Simulation summary

1. amorphous Al2O3 with 7.2 F per nm², reaction AlBr2* + F* + SiBr4(g) → AlBr3* + SiFBr3(g) at a top Al atom (originally bonded to 2 O and 2 F), 1.11 nm² cell: rev-vdW-DF2//r²SCAN+rVV10 (remark: not checked against measurements; a state may be metastable; one patch of a glass that a learned potential made; the surface is metastable, as it has a lower form) ligand-uptake reaction energy 1.04 eV
2. hcp Ru (10$\bar{1}$2)[1$\bar{2}$10] symmetrical tilt grain boundary containing N, solute in interstitial positions, 1.46 per nm² of boundary area: r²SCAN + Landauer transport (remark: this method missed its lab check on pure metals' clean boundaries; may not be converged) segregation-induced change in GB specific resistance -0.037 fΩ m², area-specific resistance 0.507 fΩ m², mean electron reflectance 46.9 %, Landauer conductance per unit area 0.9249 ×10¹⁵ S/m²